First-principles data

Q: What does HISS give for tetragonal Y3Lu3Ru4Ni2 (space group I4/mmm)?
A: The V/N is 18.8 Å³/atom.

Task: estimate the DFT-r2SCAN result for tetragonal LaYCd6 (space group P4/mmm).
Answer: cell length a 5.105 angstrom, c lattice constant 7.320 angstrom, ρ 7.855 g/cm^3, average nearest-neighbor distance ⟨dNN⟩ 3.118 angstrom and average distance from Cd to its 8 nearest neighbors 3.141 angstrom

Q: What does DFT (LDA) give for a neutral missing Al atom (v_Al) in trigonal Ni2ZnAl2 (space group P-3m1) (30 atoms per supercell, pure elements as reference) (remark: doubtful: it includes the strain energy of another functional's geometry)?
A: The defect formation enthalpy ΔHf is 3.33 eV.

Task: estimate the DFT-r2SCAN result for a neutral Pd-on-Co antisite (next to 11 Co and 1 Pd) in Co8Pd (space group I4/mmm) (27-atom cell).
Answer: density of electronic states g(E) within roughly 0.4 eV on either side of the Fermi level 0.803 states/eV per atom, spin polarization near the Fermi level -70.04 % and max. atomic spin moment ms 1.988 μB

Task: estimate the DFT-PBEsol result for a film with its surfaces parallel to the (10-10) planes of Hf2Ni4ZnIn (roughly 7 Å in thickness, outermost Ni sites occupied by Co).
Answer: density of electronic states g(E) within roughly 0.2 eV on either side of the Fermi level 0.741 states/eV per atom

Q: What does DFT-HSE06 give for CsClF6 (space group R-3) (remark: doubtful)?
A: The CBM effective mass is 2.89 m₀.

Q: What does AM05 give for a (110)-oriented monoclinic La2Fe2P2N surface (space group C2/m) (t_film = 3.5 Å)?
A: The vacuum work function is 2.21 eV.

Task: estimate the DFT-HSE06 result for a (010)-oriented monoclinic Cs3IrF6 surface (space group C2/m) (t_film = 9.6 Å).
Answer: EA 1.49 eV